Simulation summary

interstitial hydrogen close to the interface of m-HfO$_2$(001) with amorphous SiO$_2$ (6.3 Å into the amorphous SiO2 from interface 1, bonded to 1 O at charge +1, bonded to 1 Si at charge -1) was studied in hybrid DFT (HSE06) (remark: one site in one model), where its net spin moment (charge state +1) equals 0.00 μB, its length of the H atom's shortest bond, to O (charge state +1) equals 0.973 Å and its intrinsic atomic orbital (IAO) charge of the H atom (charge state +1) equals 0.46 e.
An N atom (in C8H24N4Ta; bonded to 2 C and Ta, and to Mo of the surface; N-C 1.46 to 1.47 Å, N-Ta 2.15 Å, N-surface Mo 2.27 Å) of reacted Ta(NMe2)5 (split into C8H24N4Ta (on Mo) and C2H6N (on Mo)) on bare Mo(110) (coverage 0.89 per nm²) was studied in RPBE ΔSCF on r2SCAN+rVV10 geometries (remark: its lab check passed, but had no case like this; other products may be lower), where its core-level N 1s binding energy (from the Fermi level, calibrated to one measured line) equals 398.97 eV.
Within PBEsol ΔSCF on r2SCAN+rVV10 geometries, an O atom (in C3H9O3Si; bonded to C and O; accepting an H bond from O) of the adsorbed product of the step O-SiMe3* + O3 → O-SiMe2(CH2-OOOH)* (earlier: SiMe3(NMe2) binds at O-H and loses NMe2 as HNMe2) on OH-terminated α-cristobalite SiO$_2$(101) bearing 4.9 single Si–OH groups per square nanometer (coverage 0.61 per nm²) (remark: not checked against measurements; the product may have lower forms) is found to have a core-level O 1s binding-energy shift (relative to O bonded to O in gaseous O3) of -2.24 eV.
the gas-phase reaction CrCl2 → CrCl + Cl was studied in CCSD(T)//PBE0-D3(BJ) (remark: a large T1 diagnostic), where its bond dissociation enthalpy at 298 K equals 386.5 kJ/mol.